Computed values

compound & method & remark & result \\
\hline
gas-phase reaction SiH2(SMe2) → SiH2 + Me2S & PBE0-D3(BJ) & - & Si-S bond length to the leaving ligand in the reactant 2.297 Å; total Wiberg-Mayer bond order to the dissociating ligand 0.73; relaxed force constant of the dissociating bond 102 N/m; q_Bader(leaving ligand) in the reactant 0.01 e; D_e (frozen fragment geometries) 143 kJ/mol \\
gas-phase reaction SiCl4(SMe2) → SiCl4 + Me2S & PBE0-D3(BJ) & a ligand is only loosely held & Si-S bond length to the leaving ligand in the reactant 3.868 Å; total Wiberg-Mayer bond order to the dissociating ligand 0.00; q_Bader(leaving ligand) in the reactant 0.01 e; D_e (frozen fragment geometries) 18 kJ/mol \\